Computed values

Task: estimate the r2SCAN meta-GGA result for a Nb atom occupying a Hf lattice site in m-HfO2 (q = +1).
Answer: shortest Nb–O interatomic distance 1.93 Å, k_stretch(Nb–O) for the nearest O 10.8 eV/Å², Nb–O distance to the 2nd nearest O atom 1.96 Å, Nb–O stretching force constant for the 2nd nearest O atom 7.8 eV/Å², Nb–O distance (3rd nearest O atom) 2.06 Å and spring constant for stretching between niobium and the 3rd closest oxygen atom 4.5 eV/Å²

Task: estimate the HSE06 hybrid DFT result for Nb on Zn's site in ZnInGaO4 [R3m] (ordered model, charge +3) (remark: its small supercell probably lowers the symmetry).
Answer: interatomic separation r(Nb-O) for the 3 O atoms closest to Nb 1.86 Å, Nb–O bond-stretching stiffness for each of the 3 O atoms closest to Nb 22.1 eV/Å², separation between niobium and its 4th closest neighboring oxygen atom 1.88 Å, spring constant along the line from niobium to the 4th closest oxygen atom 18.2 eV/Å², separation between niobium and its 5th closest neighboring oxygen atom 2.33 Å and spring constant along the line from niobium to the 5th closest oxygen atom -0.5 eV/Å²